Calculated properties

r2SCAN+rVV10 predicts that single Nb atom on freestanding monolayer h-BN with a divacancy (at the transition state for passing through) has a perpendicular distance from the mid-plane of the sheet of 0.00 Å, a Bader effective charge of Nb, positive for electron loss of 1.56 e, a Hirshfeld spin moment of Nb of 0.82 μB, a net spin magnetization of 1 μB, a shortest niobium–nitrogen distance of 1.95 Å and a shortest niobium–boron distance of 2.21 Å.
r2SCAN+rVV10 gives one Cs atom on free-standing graphene with a four-atom vacancy (one C plus its three nearest neighbours removed) whose 6 rim atoms each carry one H (at the transition state for passing through) a perpendicular distance from the mid-plane of the sheet of 0.48 Å, a Bader effective charge of Cs, positive for electron loss of 0.81 e, a Hirshfeld spin moment of Cs of 0.03 μB, a net spin magnetization of 1 μB, a shortest cesium–hydrogen distance of 2.45 Å and a shortest cesium–carbon distance of 2.83 Å.
r2SCAN+rVV10 gives one Ir atom on free-standing pristine monolayer h-BN, at 2% biaxial tension (at the transition state for passing through) a perpendicular distance from the mid-plane of the sheet of 0.12 Å, a Bader effective charge of Ir, positive for electron loss of -0.11 e, a Hirshfeld spin moment of Ir of 0.64 μB, a net spin magnetization of 1 μB, a shortest iridium–boron distance of 1.90 Å and a shortest iridium–nitrogen distance of 1.92 Å.
r2SCAN+rVV10 gives single Ta atom on a freestanding h-BN monolayer with a tetravacancy made by removing one boron atom and its three nearest neighbours (at the transition state for passing through) a perpendicular distance from the mid-plane of the sheet of 0.00 Å, a Bader effective charge of Ta, positive for electron loss of 1.08 e, a Hirshfeld spin moment of Ta of 1.10 μB, a net spin magnetization of 1 μB, a shortest tantalum–boron distance of 2.37 Å and a shortest tantalum–nitrogen distance of 2.60 Å.